Simulation summary

## bare Ru(0001), surface Ru atom (bonded to 9 Ru, and to Cl of the adsorbate; level with the adsorbate-free surface's top heavy atom; one of 2 alike) beside intact adsorbed HfCl4, coverage 0.99 per nm²
PBEsol ΔSCF on r²SCAN+rVV10 geometries results
remark: its lab check passed, but had no case like this
binding energy E_b of the ruthenium 3d5/2 level with respect to the Fermi energy after calibration to one experimental line: 279.81 eV
ΔE_B(Ru 3d5/2) relative to the substrate line: -0.18 eV